Calculations on Y3GeTe2 (space group Immm) with r2SCAN+rVV10 yield a centroid of the occupied Te 5s PDOS (E_F = 0) of -12.60 eV, a Te 5p PDOS per atom integrated over occupied states of 4.5 and a centroid of the occupied Te 5p PDOS (E_F = 0) of -4.27 eV.